DFT results

Compound; Symmetry; System; Theory; Remark; Result
Cs2KInCl6; Fm-3m; (110) surface, 15.4 Å film; HSEsol+SOC; -; theoretical electronic band gap 4.8 eV
tetragonal LaY4In5; P4/mmm; Sc_Y defect (site 1 of 2), 1 in every 16 substituted; hybrid DFT (HSE06); -; average DOS within approximately ±0.4 eV of the Fermi level 0.450 states/eV per atom
Sr2MnO3F; P4/nmm; -; DFT-PBEsol; not the ground state; "S-wave velocity of the polycrystalline material 3.067 km s⁻¹; θD from elastic constants 428.4 K"
cubic Ti3AuC; Pm-3m; Hf_Ti defect, 1 in every 21 substituted; DFT-PBEsol; -; average DOS within approximately ±0.4 eV of the Fermi level 0.678 states/eV per atom
SnI2O6F2; P21; neutral I vacancy (site 2 of 2), 44-atom cell; r2SCAN+rVV10; -; "net spin magnetic moment per cell 1 μB; maximum atom-resolved spin moment 0.339 μB"
monoclinic KCr5Se8; C2/m; -; hybrid DFT (HSE06); -; "theoretical widest DOS gap near the Fermi level EF 0.931 eV; theoretical energy gap between occupied and unoccupied states 0.931 eV; maximum atom-resolved spin moment 3.160 μB"
trigonal Y2PtPd3In2; P3m1; Pb_In defect (next to 6 Pd), 1 in every 8 substituted; DFT (r2SCAN); -; average DOS within approximately ±0.4 eV of the Fermi level 0.524 states/eV per atom
HCdOF; -; (010)-oriented slab, roughly 11 angstroms thick, using the ordered phase's crystallographic axes, outermost fluorine atoms replaced by chlorine; hybrid DFT (HSE06); -; EA 4.8 eV
monoclinic ordered Sc0.5Ga0.5N; Cm; (010) surface plane, film 5.1 angstroms in thickness; HISS; -; theoretical electronic band gap 3.0 eV
trigonal IrAgCu2Al4; P3m1; neutral Al_Cu defect (13-fold site), 32-atom supercell; DFT-PBEsol; -; average DOS within approximately ±0.4 eV of the Fermi level 0.239 states/eV per atom
tetragonal HfTaN; P4/nmm; -; DFT (r2SCAN); -; theoretical electronic band gap 0.0 eV
Au6Cu5; Immm; -; r2SCAN+SOC; -; average DOS within approximately ±0.4 eV of the Fermi level 0.280 states/eV per atom
orthorhombic Ca2Zn2SO3; Pmm2; -; optB88-vdW+U; doubtful: it includes the strain energy of another functional's geometry; mixing energy relative to CaZnO2 and CaZnS2 in the Pmmn structure 171.3 meV per atom
Y2ScGa6; P6/mmm; (10-10) surface, 19.0 Å film; DFT (LDA); -; average DOS within approximately ±0.2 eV of the Fermi level 0.514 states/eV per atom
cubic TiTaMoRu; F-43m; neutral Ta_Ti defect, 32 atoms per supercell, pure elements as reference; SG4; doubtful: it includes the strain energy of another functional's geometry; formation energy 0.0 eV
hexagonal TaZn3; P63/mmc; (0001) surface plane, film 15.5 angstroms in thickness; hybrid DFT (HSE06); doubtful: it includes the strain energy of another functional's geometry; γ_surf 1.8 J/m²
tetragonal IrRh2Pt; P4/mmm; (110) surface plane, film 9.6 angstroms in thickness; PET-OMAD-S (machine-learned potential); -; γ_surf 2.7 J/m²
trigonal ordered In0.5Al1.5NAs; P3m1; (11-20) surface plane, film 5.5 angstroms in thickness; DFT (r2SCAN); -; ionisation energy 5.3 eV
rhombohedral lutetium(III) telluride; R-3; (11-20) surface plane, film 14.6 angstroms in thickness; optB88-vdW; doubtful: it includes the strain energy of another functional's geometry; γ_surf 0.7 J/m²
tetragonal CaScPt2Al; I-4m2; -; HSEsol; -; average DOS within approximately ±0.2 eV of the Fermi level 0.397 states/eV per atom
monoclinic Au6In3Sb2; P21/c; (001) surface plane, film 9.8 angstroms in thickness; hybrid DFT (HSE06); doubtful: it includes the strain energy of another functional's geometry; γ_surf 0.4 J/m²
Y4Sn3Si5; C2; -; DFT (r2SCAN); doubtful: it includes the strain energy of another functional's geometry; E_f -0.4 eV/atom
rhombohedral IrRhCoNi; R3m; -; hybrid DFT (HSE06); -; "average DOS within approximately ±0.2 eV of the Fermi level 0.480 states/eV per atom; near-EF spin polarization -17.98 %; maximum atom-resolved spin moment 2.269 μB"
trigonal YSc3C2S2; P3m1; neutral C_S defect (next to 3 Sc and 3 Y), 32 atoms per supercell, pure elements as reference; PET-OMAD-S (machine-learned potential); -; formation energy 6.1 eV
Zn8SSe7; P3m1; neutral Zn vacancy (site 1 of 8), 48-atom cell; DFT-PBEsol; doubtful: the moment doesn't fit the electron count, so bands are partly filled on this k-mesh; "net spin magnetic moment per cell 0.695 μB; maximum atom-resolved spin moment 0.080 μB"
orthorhombic BaCu2P4; Fddd; O_P defect, 1 in every 24 substituted; DFT (r2SCAN); -; "length of lattice vector a 5.456 Å; unit-cell edge length b 10.19 Å; c lattice constant 18.90 Å; mean dopant–neighbour distance over the 4 closest atoms 2.448 Å; relative change in mean atomic volume -0.112 %"
rhombohedral Co4ZnGa3; R-3m; -; DFT-PBEsol; without LO-TO splitting; maximum zone-center phonon frequency (no LO-TO splitting) 262 1/cm
hexagonal ZrTi5; P-62m; -; DFT-PBEsol; -; average DOS within approximately ±0.2 eV of the Fermi level 1.140 states/eV per atom
monoclinic LiScI4; C2/m; two-dimensional structure, layer number N = 1; rVV10; -; cleavage energy Ecl 0.3 J/m²
hexagonal Hf4SnC2Se; P-6m2; (11-20) surface plane, film 6.7 angstroms in thickness; DFT-PBEsol; -; average DOS within approximately ±0.2 eV of the Fermi level 0.612 states/eV per atom
orthorhombic CoNiSi; Pnma; (001) surface plane, film 3.5 angstroms in thickness; PBEsol+SOC; -; "average DOS within approximately ±0.2 eV of the Fermi level 1.336 states/eV per atom; maximum atom-resolved spin moment 0.701 μB; largest orbital moment magnitude on any atom 0.069 μB"
hexagonal yttrium disilicide; P6/mmm; (10-11) surface plane, film 13.1 angstroms in thickness; HISS; -; average DOS within approximately ±0.2 eV of the Fermi level 0.454 states/eV per atom